CH$_2$CH(CH)O* on Ir(100) was studied in rev-vdW-DF2, where its shortest bond from adsorbate C to surface Ir equals 2.02 Å, its shortest bond from adsorbate O to surface Ir equals 2.04 Å, its longest C-H bond length within the adsorbate equals 1.11 Å, its C-C bond length within the adsorbate equals 1.52 Å and its C-O bond length within the adsorbate equals 1.48 Å.